## aqueous Si-N bond-breaking etch reaction between two HF molecules and the SiF₃-NHSiH₃ cluster model of SiN_x, 3 further explicit waters, etchant at 1 mol/L, its parts already together, associative path
ωB97M-V/C-PCM//B3LYP-D4 results
remark: this method missed its lab check; rough, as its top isn't a saddle; ωB97M-V's Si-N barriers are far below those from measured etch rates
Gibbs energy barrier at 25 °C (largest rise from the reactants or any minimum reached first): 47.7 kJ/mol
log10 of the Eyring rate per bond in s⁻¹ (25 °C, 1 mol/L of preassociated etchant): 4.4

## Si–Ge bond cleavage in Si(GeH₃)(OH)₂-GeH₃ (a cluster model of SiGe) by OH⁻ in aqueous solution, 3 further explicit waters, etchant at 1 mol/L, associative path
ωB97M-V/SMD//B3LYP-D4 results
remark: this method missed its lab check; ωB97M-V's barriers for Ge and SiGe are far above those from measured etch rates
Gibbs energy barrier at 25 °C (largest rise from the reactants or any minimum reached first): 49.2 kJ/mol
log10 of the Eyring rate per bond in s⁻¹ (25 °C, 1 mol/L of etchant): 4.2
log10 of the second-order Eyring rate constant per bond in L mol⁻¹ s⁻¹ (25 °C, dilute limit): 6.2

## the aqueous cleavage of the Si-O bond of Si(OH)2-O in the ring Si(OH)2O(SiH2O)3 (a cluster model of SiO2) by HF with H3O⁺, 3 further explicit waters, etchant at 1 mol/L, its parts already together, associative path
r2SCAN-D4/SMD//B3LYP-D4 results
remark: this method missed its lab check
Gibbs energy barrier at 25 °C (largest rise from the reactants or any minimum reached first): 56.7 kJ/mol
log10 of the Eyring rate per bond in s⁻¹ (25 °C, 1 mol/L of preassociated etchant): 2.9

## hydrolysis of the Si–C bond in Si(CH₂SiH₃)₂(OH)-CH₂SiH₃ (a cluster model of SiC or SiCO) by water in aqueous solution, 3 further explicit waters, in pure water, an alternative to the lowest path found, dissociative path
ωB97M-V/SMD//B3LYP-D4 results
remark: this method missed its lab check; rough, as a constrained structure stands in for a saddle
Gibbs energy barrier at 25 °C (largest rise from the reactants or any minimum reached first): 203.0 kJ/mol